First-principles data

[HSE06 on r2SCAN geometries] a-InZnO (In:Zn = 2:1), O atom (neighbours In at 2.13 Å (which has 6 O), In at 2.13 Å (4 O), In at 2.14 Å (6 O), In at 2.31 Å (6 O); 3.58 Å from the defect) at an O vacancy (charge +1; the missing O was bonded to 4 In; nearest metals In at 2.0 Å, In at 2.3 Å, In at 2.4 Å, In at 2.8 Å and Zn at 3.7 Å) (remark: not checked against measurements; a learned potential made the glass; the structure isn't a minimum in HSE06; it may ionize in a larger cell; this form is never the stable one in HSE06): isotropic ¹⁷O hyperfine constant a_iso = -44.0 MHz, smallest-magnitude principal value of the ¹⁷O hyperfine tensor = -37.4 MHz, principal ¹⁷O hyperfine coupling constant of intermediate magnitude = -37.6 MHz, principal value of A(¹⁷O) with the largest magnitude = -57.0 MHz